Computed values

At the r2SCAN level, an O vacancy (charge +1; the missing O was bonded to 2 Ga and 1 Zn; nearest metals Ga at 1.7 Å, Zn at 2.3 Å, Ga at 3.1 Å, Ga at 3.3 Å and Ga at 3.4 Å) in amorphous Ga-Zn oxide (Ga:Zn = 2:1) (remark: not checked against measurements; a learned potential made the glass; it may ionize in a larger cell; this form is never the stable one in HSE06) shows an rms EPR linewidth ΔB_rms (whole pattern, In, Ga and H hyperfine structure) of 114.1 mT, a standard deviation of the full EPR spectrum due to In, Ga and H hyperfine splittings excluding the largest-contributing nucleus of 5.0 mT and a spin delocalization (participation ratio, fraction of the ~170-atom cell) of 0.029.
According to LAK on r2SCAN geometries, an O vacancy holding one H (charge 0; as H on metal; the missing O was bonded to 1 In and 3 Zn; nearest metals Zn at 1.9 Å, Zn at 2.1 Å, Zn at 2.3 Å, In at 2.5 Å and Ga at 3.7 Å) in a-InGaZnO4 cooled at a rate of 270 × 10¹² K/s (remark: not checked against measurements; a learned potential made the glass; the structure isn't a minimum in HSE06; this form is never the stable one in HSE06) has an rms EPR linewidth ΔB_rms (whole pattern, In, Ga and H hyperfine structure) of 577.0 mT, a standard deviation of the full EPR spectrum due to In, Ga and H hyperfine splittings excluding the largest-contributing nucleus of 20.1 mT and a spin delocalization (participation ratio, fraction of the ~170-atom cell) of 0.032.